Computed values

According to RPBE at r2SCAN's lattice, N on O's site next to interstitial H in InGaZnO4 in P2/m (Ga and Zn ordered in rows, charge 0, Cs symmetry, local vibrational mode: the highest of 3, mainly a stretch of N-H) has a harmonic wavenumber ν̃ of 3433 1/cm.

At the rev-vdW-DF2 level, the band of the Si-H stretch of SiH2 bonded to two Si (2 modes per cell) at the reacting site after the step Si2H6(g) → Si2H5* + H* (at the two atoms of one dimer (bare Si and bare Si)) on clean Si0.75Ge0.25(001)-2×1 (cell area 2.4 nm²) (remark: the product may have lower forms) shows an intensity-weighted mean harmonic frequency of 2107 1/cm.

According to r2SCAN+rVV10, the band of the O-H stretch of hydrogen-bonded OH bonded to two Al and Hf (one mode per cell) at the reacting site after the step O-H* + Hf(OMe)4 → O-Hf(OMe)3* + MeOH on hydroxylated α-Al2O3(0001), with 15.3 bridging OH per nm² (1.4 nm² cell) (remark: such values missed their lab check in r2SCAN+rVV10; the product may have lower forms) has a band position (harmonic approximation) of 3622 1/cm and a vibrational wavenumber in the harmonic approximation with hydrogen exchanged for deuterium of 2633 1/cm.

According to r²SCAN, the O–Ga complex (O_i–Ga_Si) in 4H-SiC (4H polytype, charge +1, Cs symmetry, local vibrational mode: the 2nd highest of 3, mostly of atoms other than the defect's O) (remark: may lie within the host's longitudinal optical band) has a harmonic wavenumber ν̃ of 985 1/cm.

At the rev-vdW-DF2 level, the band of the rock of CH3 bonded to Si (the 2nd highest in wavenumber of 3 such; 2 modes per cell) at the reacting site after the step O-H* + SiMe3(NMe2) → O-SiMe3* + HNMe2 on hydroxylated MgO(111), with 13.1 bridging OH per nm² (cell area 0.9 nm²) (remark: such values missed their lab check in r2SCAN+rVV10; the product may have lower forms) shows an intensity-weighted mean harmonic frequency of 748 1/cm.

According to r2SCAN+rVV10, a loss peak (mostly the Si-H stretch of SiH bonded to three Si) in the infrared difference spectrum (after less before, reacting groups only, field normal to the surface, 20 cm-1 line width) of the step Si-H* + SiMe3(NMe2) → Si-SiMe3* + HNMe2 on Si(111):H with one H on every atop site (cell area 1.2 nm²) (remark: the product may have lower forms) has a band position (harmonic approximation) of 2151 1/cm.

According to GGA-PBEsol, the band of the bend of NH bonded to Hf and Si (one mode per cell) at the reacting site after the step N-H* + Hf(NEtMe)4 → N-Hf(NEtMe)3* + HNEtMe on β-Si3N4(0001) (NH2: 6.0 nm⁻², NH: 6.0 nm⁻²) (cell area 1.5 nm²) (remark: such values missed their lab check in r2SCAN+rVV10; the product may have lower forms) has a band position (harmonic approximation) of 945 1/cm.

According to r2SCAN+rVV10, the band of the C-H stretch of CH3 bonded to N (2 modes per cell) at the reacting site before the step O-H* + O-SiMe2(NMe2)* → (O)2SiMe2* + HNMe2 (earlier: SiMe2(NMe2)2 binds at O-H and loses NMe2 as HNMe2) on amorphous SiO2 slab bearing 4.1 OH per square nanometer of surface (cell area 1.5 nm²) (remark: such values missed their lab check in r2SCAN+rVV10; one small patch, and a learned potential made the glass) has an intensity-weighted mean harmonic frequency of 3047 1/cm, a Morse-corrected vibrational frequency of 2920 1/cm and a vibrational wavenumber in the harmonic approximation with hydrogen exchanged for deuterium of 2253 1/cm.

According to ωB97X-D3(BJ), gaseous Rh(CO)⁻ (singlet, anion of: carbonylrhodium) has a vibrational wavenumber in the harmonic approximation (mode 1 out of 4, lowest first) of 381 1/cm, a vibrational wavenumber in the harmonic approximation (mode 2 out of 4, lowest first) of 382 1/cm, a vibrational wavenumber in the harmonic approximation (mode 3 out of 4, lowest first) of 622 1/cm and a vibrational wavenumber in the harmonic approximation (mode 4 out of 4, lowest first) of 1907 1/cm.

At the GGA-PBEsol level, the band of the rock of CH3 bonded to N (mixed with the antisymmetric deformation of CH3 bonded to N; the highest in wavenumber of 3 such; 3 modes per cell) at the reacting site after the step Ge-H* + Hf(NMe2)4 → Ge-Hf(NMe2)3* + HNMe2 on Ge(100)-(2×1) with the dangling bond of each dimer atom saturated by H (cell area 1.3 nm²) (remark: the product may have lower forms) shows an intensity-weighted mean harmonic frequency of 1244 1/cm.

According to ωB97X-D3(BJ), gaseous PtS2⁻ (doublet, anion of: platinum disulfide) has a vibrational wavenumber in the harmonic approximation (mode 2 out of 4, lowest first) of 86 1/cm, a vibrational wavenumber in the harmonic approximation (mode 3 out of 4, lowest first) of 404 1/cm and a vibrational wavenumber in the harmonic approximation (mode 4 out of 4, lowest first) of 472 1/cm.

According to r2SCAN+rVV10, the band of the twist of CH2 bonded to C and S (mixed with the rock of CH3 bonded to C; wag of CH2 bonded to C and S; one mode per cell) at the reacting site after the step OH* + EtSH → SEt* + H2O on hydroxylated m-HfO2(-111) with 2.3 terminal and 2.3 bridging OH groups per nm² (cell area 1.3 nm²) (remark: such values missed their lab check in r2SCAN+rVV10; the product may have lower forms) has a band position (harmonic approximation) of 1259 1/cm and a vibrational wavenumber in the harmonic approximation with hydrogen exchanged for deuterium of 977 1/cm.

According to PBEsol at r2SCAN's lattice, interstitial H next to interstitial N in wurtzite GaN in P63mc (charge 0, C1 symmetry, local vibrational mode: the 2nd highest of 8, a bend or wag of H across its bond to N) has a harmonic wavenumber ν̃ of 1404 1/cm.

According to HSE06 at r2SCAN's lattice, the H–C complex (H_i–C_O) in monoclinic ZrO2 (charge +3, at a 3-fold site of O, C1 symmetry, local vibrational mode: the 2nd highest of 5, a bend or wag of H across its bond to C) has a harmonic wavenumber ν̃ of 1446 1/cm.

According to r²SCAN, H in an interstitial position (H_i) in rhombohedral LaAlO3 in R-3c, No. 167 (charge +1, C1 symmetry, local vibrational mode: the 2nd highest of 3, a bend or wag of H across its bond to O) has a harmonic wavenumber ν̃ of 1153 1/cm and a harmonic wavenumber with deuterium substituted for the hydrogen atom of the defect of 827 1/cm.

At the ωB97X-D3(BJ) level, gaseous CS2⁻ (doublet, anion of: carbon disulfide) shows a vibrational wavenumber in the harmonic approximation (mode 1 out of 3, lowest first) of 320 1/cm, a vibrational wavenumber in the harmonic approximation (mode 2 out of 3, lowest first) of 679 1/cm and a vibrational wavenumber in the harmonic approximation (mode 3 out of 3, lowest first) of 1221 1/cm.

At the PBEsol at r2SCAN's lattice level, the N–Mg complex (N_O–Mg_Sc) in bixbyite Sc2O3 (charge +2, C1 symmetry, local vibrational mode: the only one, mainly a stretch of O-N) (remark: its lab check passed, but had no case like this) shows a harmonic wavenumber ν̃ of 1386 1/cm.

At the r2SCAN+rVV10 level, the band of the O-H stretch of OH bonded to three In (one mode per cell) at the reacting site before the step O-H* + MoO2Cl2 → O-MoO2Cl* + HCl on hydroxylated bixbyite In2O3(111) surface with 3.4 bridging OH/nm² (cell area 1.8 nm²) (remark: such values missed their lab check in r2SCAN+rVV10) shows a band position (harmonic approximation) of 3783 1/cm, a Morse-corrected vibrational frequency of 3597 1/cm and a vibrational wavenumber in the harmonic approximation with hydrogen exchanged for deuterium of 2754 1/cm.

At the RPBE at r2SCAN's lattice level, the H–H complex (H_i–H_i) in rutile TiO2 in P42/mnm, No. 136 (charge +2, C1 symmetry, local vibrational mode: the highest of 4, mainly a stretch of O-H) (remark: the perfect host has unstable modes in r2SCAN) shows a harmonic wavenumber ν̃ of 3429 1/cm.

At the ωB97X-D3(BJ) level, gaseous WOI⁻ (triplet, anion of: iodooxotungsten) (remark: a ground state's spin is unsure) shows a vibrational wavenumber in the harmonic approximation (mode 1 out of 3, lowest first) of 62 1/cm, a vibrational wavenumber in the harmonic approximation (mode 2 out of 3, lowest first) of 170 1/cm and a vibrational wavenumber in the harmonic approximation (mode 3 out of 3, lowest first) of 997 1/cm.

At the PBEsol at r2SCAN's lattice level, the H–O complex (H_i–O_As) in cubic AlAs (charge 0, Cs symmetry, local vibrational mode: the 2nd highest of 10 found about its light atoms, a bend or wag of H across its bonds to Al and Al) (remark: further local modes may be missing) shows a harmonic vibrational frequency (64-site supercell, single k-point) of 695 1/cm.

At the rev-vdW-DF2 level, the band of the O-H stretch of weakly hydrogen-bonded OH bonded to Sn (6 modes per cell) on hydroxylated rutile SnO2(110), with 4.7 terminal OH and 4.7 bridging OH per nm² (cell area 1.3 nm²) (remark: such values missed their lab check in r2SCAN+rVV10) shows an intensity-weighted mean harmonic frequency of 3565 1/cm.

According to ωB97X-D3(BJ), gaseous GeOF⁺ (singlet, cation of: fluorooxogermanium) has a vibrational wavenumber in the harmonic approximation (mode 1 out of 4, lowest first) of 181 1/cm, a vibrational wavenumber in the harmonic approximation (mode 2 out of 4, lowest first) of 183 1/cm, a vibrational wavenumber in the harmonic approximation (mode 3 out of 4, lowest first) of 823 1/cm and a vibrational wavenumber in the harmonic approximation (mode 4 out of 4, lowest first) of 1090 1/cm.

According to RPBE at r2SCAN's lattice, the N–C complex (N_O–C_O) in beta-Ga2O3 in C2/m, No. 12 (charge -1, at a 3-fold site of O, C1 but nearly Cs symmetry, local vibrational mode: the highest of 2) (remark: its lab check passed, but had no case like this; may lie within the host's longitudinal optical band) has a harmonic wavenumber ν̃ of 820 1/cm.

At the GGA-PBEsol level, the band of the less bonded N-H stretch of hydrogen-bonded NH2 bonded to Al (3 modes per cell) on AlN(0001) with a full mixed monolayer on the first-layer Al atoms (75% NH2, 25% NH3) (cell area 1.0 nm²) (remark: the slab has an unscreened polarization field) shows an intensity-weighted mean harmonic frequency of 3412 1/cm.

According to HSE06 at r2SCAN's lattice, the H–Y complex (H_i–Y_Zr) in HfZrO4 in Pc, No. 7 (polar orthorhombic phase, Hf and Zr in alternate (001) planes, charge 0, C1 symmetry, local vibrational mode: the 3rd highest of 3, a bend or wag of H across its bond to O) (remark: may lie within the host's longitudinal optical band) has a harmonic wavenumber ν̃ of 847 1/cm.

At the ωB97X-D3(BJ) level, gaseous IrHCl2 (name: dichlorohydridoiridium) shows a vibrational wavenumber in the harmonic approximation (mode 1 out of 6, lowest first) of 95 1/cm, a vibrational wavenumber in the harmonic approximation (mode 2 out of 6, lowest first) of 117 1/cm, a vibrational wavenumber in the harmonic approximation (mode 3 out of 6, lowest first) of 378 1/cm, a vibrational wavenumber in the harmonic approximation (mode 4 out of 6, lowest first) of 426 1/cm, a vibrational wavenumber in the harmonic approximation (mode 5 out of 6, lowest first) of 593 1/cm and a vibrational wavenumber in the harmonic approximation (mode 6 out of 6, lowest first) of 2454 1/cm.

According to r2SCAN+rVV10, the band of the up-and-down vibration of H bonded to three Cu (one mode per cell) at the reacting site after the step EtSH → SEt* + H* (EtSH dissociates at a bond to H) on adsorbate-free Cu(111) (cell area 0.9 nm²) (remark: such values missed their lab check in r2SCAN+rVV10; the product may have lower forms) has a band position (harmonic approximation) of 1104 1/cm and a vibrational wavenumber in the harmonic approximation with hydrogen exchanged for deuterium of 781 1/cm.

According to HSE06 at r2SCAN's lattice, Si on Hf's site next to interstitial H in HfSiO4 in I41/amd (charge +1, C1 symmetry, local vibrational mode: the 3rd highest of 3, a bend or wag of H across its bond to O, in a phonon gap) (remark: its lab check passed, but had no case like this) has a harmonic wavenumber ν̃ of 753 1/cm.

At the r²SCAN level, the P self-interstitial (P_i) in zinc-blende GaP (charge +1, Cs symmetry, local vibrational mode: the 3rd highest of 6 found about its light atoms) (remark: further local modes may be missing) shows a harmonic wavenumber ν̃ of 433 1/cm and a harmonic vibrational frequency (64-site supercell, single k-point) of 430 1/cm.